Simulation summary

PBEsol gives a (110) film of CaMgY2 (about 8 Å thick (on the ordered crystal's own axes), with Sr for the outermost Ca) an electron work function of 2.9 eV.
r²SCAN gives SrPd$_2$Al(010) (Pmmn) (film 10.3 angstroms in thickness) an electron work function of 3.8 eV.